Computed values

## amorphous Ga-Zn oxide (Ga:Zn = 1:1), Zn atom (with a share of the trapped electrons; neighbours O at 1.92, 2.22 and 2.30 Å; nearest metal Zn at 2.39 Å; 1.66 Å from the defect) at an O vacancy holding one H (charge -1; as H on metal; the missing O was bonded to 1 Ga and 3 Zn; nearest metals Zn at 1.7 Å, Ga at 1.7 Å, Zn at 1.8 Å, Zn at 2.1 Å and Zn at 3.7 Å)
HSE06 on r²SCAN geometries results
remark: such values missed their lab check; a learned potential made the glass; it may ionize in a larger cell; metals trap two of the electrons
quadrupole coupling C_Q of ⁶⁷Zn: -35.6 MHz
field-gradient asymmetry η: 0.28

## non-crystalline In–Ga–Zn oxide with [In]:[Ga]:[Zn] = 2:3:1, Ga atom (bonded to 4 O; 2.85 Å from the defect) at an O vacancy holding one H (charge +1; as H on metal; the missing O was bonded to 2 In and 1 Ga; nearest metals Ga at 1.9 Å, In at 1.9 Å, In at 2.5 Å, Ga at 2.9 Å and Zn at 3.0 Å)
r2SCAN meta-GGA results
remark: not checked against measurements; a learned potential made the glass; without the cell's charged background, about 0.2 eV higher per unit of positive charge; with the core hole its sign may differ
initial-state Ga 1s binding-energy shift (relative to its element's mean in the defect-free film): 0.07 eV
initial-state Ga 1s binding-energy shift (relative to the same atom without the defect): 0.13 eV

## monoclinic gallium(III) oxide, point defect Znᵢ, defects of charge +2, no scattering by free electrons or holes, mean over crystal directions
PBEsol (partly with r²SCAN force constants) + T-matrix and Boltzmann transport results
remark: the same calculation in r2SCAN missed its lab check on dopants that give free carriers; the defect's scattering is probably a little low
threshold defect concentration (lowering the lattice thermal conductivity at 300 K by 10%): 2.3e+19 cm⁻³
threshold defect concentration (lowering the lattice thermal conductivity at 300 K by 50%): 3.9e+20 cm⁻³

## interfacial Si dangling bond (O₂Si back-bonds) at the Si(111)/SiO₂ interface, 1.4 Å into the amorphous SiO2 from interface 1, total charge 0, reaction: Si• + H2O → Si-OH + H
r2SCAN meta-GGA results
remark: one path at one site in one model; the bonds that change differ from those named; the released atom ends up bonded, not free; an end point may not be fully relaxed; only one step of a longer route, starting from an intermediate; not checked against measurements
reverse barrier: 0.67 eV

## gaseous PS2, name: phosphorus disulfide
G0W0@ωB97X-D3(BJ)//ωB97X-D3(BJ) results
remark: not checked against measurements
binding energy of occupied level 7 (counted from the highest, with levels of like energy grouped): 13.4 eV
binding energy of occupied level 8 (counted from the highest, with levels of like energy grouped): 13.9 eV
binding energy of occupied level 9 (counted from the highest, with levels of like energy grouped): 16.6 eV
binding energy of occupied level 10 (counted from the highest, with levels of like energy grouped): 17.3 eV
binding energy of occupied level 11 (counted from the highest, with levels of like energy grouped): 22.4 eV
binding energy of occupied level 12 (counted from the highest, with levels of like energy grouped): 24.5 eV

## 4H-silicon carbide (P6₃mc, #186), point defect Al_C, at the k site of C, total magnetic moment 1 μ_B for q = +4 and 2 μ_B for q = +3
r2SCAN meta-GGA results
remark: it has rearranged away from the named sites; the spin is unsure; one charge would lose its carrier to a band; this method missed its lab check
transition level above valence band (+4/+3): -0.06 eV
transition level below conduction band (+4/+3): 2.67 eV

## elementary step Rh(acac)(CO)₂* → Rh(CH₃C(O)CHC(CH₂)O)(CO)₂* + H* on CO-precovered Rh(111) (7.6 CO/nm²), 1.57 nm² cell, acac: acetylacetonate
harmonic transition-state theory on RPBE//rev-vdW-DF2 results
remark: the barrier may be far too high, as the path may not begin at the reactant's lowest pose; may be too fast, as any rise to the separated fragments isn't counted; the reactant is unbound in this method, so this means little
log10 of the forward rate constant in s⁻¹ (200 °C): -13.3
log10 of the forward rate constant in s⁻¹ (300 °C): -9.0
log10 of the forward rate constant in s⁻¹ (400 °C): -6.0

## the aqueous cleavage of the Si-O bond of Si(OCH3)2(CH=CH2)-OCH3 by acid hydrolysis with H3O⁺, 3 further explicit waters, etchant at 1 mol/L, an alternative to the lowest path found, associative path
ωB97M-V/SMD//B3LYP-D4 results
remark: this method missed its lab check; probably too high, as the hydronium must stay beside the bond
Gibbs energy barrier at 25 °C (largest rise from the reactants or any minimum reached first): 77.2 kJ/mol